Q: What does HSE06 ΔSCF on r2SCAN+rVV10 geometries give for a C atom (in C12H14Hf; bonded to 3 C and Hf; C-C 1.41 to 1.49 Å, C-Hf 2.62 Å) of the adsorbed product of the step O-H* + O-Hf(MeCp)2(OMe)* → (O)2Hf(MeCp)2* + MeOH (earlier: Hf(MeCp)2Me(OMe) binds at O-H and loses Me as CH4) on HfO2(-111) (monoclinic, hydroxylated, 2.3 terminal OH nm⁻² + 2.3 bridging OH nm⁻²) (coverage 0.76 per nm²) (remark: not checked against measurements; the product may have lower forms)?
A: The core-level C 1s binding-energy shift (relative to C bonded to 3 C and Hf in gaseous Hf(MeCp)2Me(OMe)) is -0.12 eV.

Task: estimate the r²SCAN result for an O atom (neighbours Ga at 1.86 Å (which has 4 O), Zn at 2.02 Å (4 O), Zn at 2.08 Å (4 O), Zn at 2.17 Å (4 O); 2.56 Å from the defect) at an O vacancy (charge +2; the missing O was bonded to 1 In and 2 Ga; nearest metals Ga at 2.4 Å, Zn at 2.7 Å, Ga at 2.7 Å, In at 2.8 Å and Zn at 2.8 Å) in amorphous InGaZnO4 (cooled at 3 K/ps) (remark: such values missed their lab check; a learned potential made the glass).
Answer: quadrupole coupling C_Q of ¹⁷O 3.15 MHz and field-gradient asymmetry η 0.66

Task: estimate the RPBE//rev-vdW-DF2 result for the reaction Al(EtCp)(CH3)2* → Al(EtCp)(CH3)* + CH3* on Al-terminated RuAl(100).
Answer: activation barrier from the adsorbed reactant 0.80 eV and energy of the transition state relative to the gas-phase reactant 0.58 eV

Task: estimate the RPBE result for the Mo vacancy on Al-terminated A15 Mo3Al(111) (ideal cut, lowest-energy termination) (remark: the same calculation in r2SCAN missed its lab check on pure metals' adatoms; its lowest form is Al vacancy plus 2 × Al on Mo's site plus Mo on Al's site; a lower path may exist; uses lower magnetic states in which it wasn't relaxed; this ideal face wouldn't be stable in equilibrium).
Answer: migration barrier 2.64 eV and migration barrier counted from the lowest metastable state on its path 1.92 eV

Q: What does PBE0-D3(BJ) on r2SCAN+rVV10 geometries give for the reaction Si-Si + NH3 → Si-NH2 + H-Si of one molecule with one Si-Si bond in amorphous SiOₓ with x = 1.5 (modelled as Si44O66) (at one 2.36 Å bond picked for a low product, with the attacked Si bonded to 2 O and 2 Si, and the leaving Si to 2 O and 2 Si at angles of 97°, 115° and 117° to the bond) (remark: the same calculation in r2SCAN+rVV10 missed its lab check on reaction energies; the glass is a bond-switching model)?
A: The reaction energy (from the free gas and the empty glass, negative if favourable) is -1.57 eV.

Q: What does PW6B95-D3(BJ)//ωB97X-D3(BJ) give for the product complex of the gas-phase ligand exchange Cu(iPr-amd) + Al(CH3)2Cl → CuCl + Al(iPr-amd)(CH3)2 (singlet; iPr-amd: N,N'-diisopropylacetamidinate) (remark: not checked against measurements)?
A: The enthalpy at 298 K relative to the separated reactants is -258.4 kJ/mol.

Q: What does HISS give for intact Si–O bond near the amorphous SiO2/amorphous InGaZnO4 interface (0.1 Å into the amorphous InGaZnO4 from interface 2, total charge 0, reaction: Si-O + H2O → Si-OH + H-O) (remark: one path at one site in one model; the products have a lower arrangement; not checked against measurements)?
A: The reverse barrier is 1.19 eV and the reaction energy (final less initial state) is 0.42 eV.

Task: estimate the r2SCAN + defect scattering theory result for Pt on Si's site in TiSi2 [Cmcm] (the 4c Si site whose nearest neighbor is Si at 2.51 Å) (remark: not checked against measurements).
Answer: residual resistivity in the dilute limit (averaged over directions) 59.4 μΩ cm per at.%, residual resistivity in the dilute limit (along a) 32.4 μΩ cm per at.%, residual resistivity in the dilute limit (along b) 115 μΩ cm per at.% and residual resistivity in the dilute limit (along c) 30.7 μΩ cm per at.%

Task: estimate the ωB97X-D3(BJ) result for gaseous CuCl(OH2)⁺ (doublet, cation of: aquachlorocopper).
Answer: zero-point energy 0.698 eV, lowest harmonic wavenumber 50 cm-1 and highest harmonic wavenumber 3866 cm-1

Q: What does CCSD(T)//ωB97X-D3(BJ) give for the gas-phase dissociative electron attachment e⁻ + SiF2(NEtMe) → SiF2 + NEtMe⁻ (remark: not checked against measurements)?
A: The thermochemical threshold energy at 0 K is 1.41 eV.

Q: What does r2SCAN on r2SCAN+rVV10 geometries give for the reaction Si-C + HF → Si-F + H-C of one molecule with one Si-C bond in amorphous SiOCN (hydrogen content 11 at.%, cell composition Si40O40N18C10H14) (at one 1.88 Å bond picked as typical, with the attacked Si bonded to 2 O, 1 N and 1 C, and the leaving C to 2 H and 2 Si at angles of 106°, 106° and 129° to the bond) (remark: the same calculation in r2SCAN+rVV10 missed its lab check on reaction energies; the glass is a bond-switching model)?
A: The reaction energy (from the free gas and the empty glass, negative if favourable) is -0.32 eV.

Q: What does r²SCAN give for HfO2 in the tetragonal P42/nmc structure with In replacing 6.25% of the cations, charge-balanced by vacancies on 1.56% of the O sites (clamped to the polar phase's (111) plane at +2% biaxial strain, in its own lowest orientation, one quasi-random Hf30In2O63 cell) (remark: not checked against measurements; the tetragonal cell is distorted, and is tetragonal only on average)?
A: The shortest edge of the pseudocubic cell is 5.094 Å, the middle edge of the pseudocubic cell is 5.116 Å and the longest edge of the pseudocubic cell is 5.238 Å.

Q: What does rev-vdW-DF2//r2SCAN+rVV10 give for the reaction Ta(NMe2)5 → Ta(NMe2)4* + NMe2* (Ta(NMe2)5 = pentakis(dimethylamido)tantalum) at a full inhibitor layer of bis(dimethylamino)dimethylsilane (bound by SiMe2(NMe2)2 → SiC6H17N2* + ½ H2; 1.9 per nm²) on bare Ru(0001) surface (1.57 nm² cell) (remark: not checked against measurements; a product has no bond to the surface, and might desorb; the inhibitors move aside, over an unknown barrier)?
A: The reaction energy (from the separated reactants to the adsorbed products) is 0.97 eV.

Q: What does ωB97M-V//ωB97X-D3(BJ) give for the gas-phase dissociation TiF4(SMe2) → TiF4 + Me2S (remark: not checked against measurements)?
A: The bond dissociation energy at 0 K is 0.52 eV.

Task: estimate the PBE0-D3(BJ)//ωB97X-D3(BJ) result for dissociative electron capture by gaseous CF3OO to give CF3O + O⁻ (parent molecule: trifluoromethylperoxyl radical) (remark: not checked against measurements).
Answer: thermochemical threshold energy at 0 K 1.25 eV

Q: What does harmonic transition-state theory on RPBE//rev-vdW-DF2 give for the reaction CH3C(O)CHC(CH2)O* + O* → CH2C(O)CHC(CH2)O* + OH* on Rh(211) (remark: the barrier may be too low, as DFT didn't follow the whole path)?
A: The log10 of the forward rate constant in s⁻¹ (200 °C, per site at unit coverages) is 2.4, the log10 of the forward rate constant in s⁻¹ (300 °C, per site at unit coverages) is 4.1, the log10 of the forward rate constant in s⁻¹ (400 °C, per site at unit coverages) is 5.4 and the log10 of the backward rate constant in s⁻¹ (300 °C, per site at unit coverages) is 4.9.